First-principles data

HCl adsorbed on dehydrated a-SiO₂ with strained, exposed Si sites and a free OH density of 1.4 nm⁻² (coverage 0.69 per nm², intact) was studied in rev-vdW-DF2//r²SCAN+rVV10 (remark: the same calculation in r2SCAN+rVV10 missed its lab check; one small patch, and a learned potential made the glass; the surface is metastable, as it has a lower form), where its E_slab+ads − E_slab − E_ads,free equals -0.44 eV.